First-principles data

compound  space group  method  remark  double layer's capacitance in RPBE [μF/cm²]  potential of zero charge in RPBE [V]
NiIn3  P-3m1  RPBE  on (11−21)  20.7  -0.90